Simulation summary

At the r²SCAN level, Pt4GeS5 (R-3m) shows a density of states within about 0.2 eV of the Fermi energy of 0.429 states/eV per atom. According to MACE-MPA-0 (machine-learned potential), SnSe2 (P21/c) (remark: doubtful: it includes the strain energy of another functional's geometry) has a formation energy per atom of -0.29 eV/atom. Experiment gives SnSe2 (P-3m1) a formation enthalpy of -0.4308 eV/atom (298 K). According to GGA-PBEsol, GaIn3Te2S2 (F222) (at a pressure of 4.5 GPa) (remark: doubtful: the k-mesh, or the interpolation on it, may be too coarse) has a mean atomic volume of 23.3 Å³ per atom. At the DFT-LDA level, TaCa2O4 (I4/mmm) shows a density of states within about 0.2 eV of the Fermi energy of 0.315 states/eV per atom.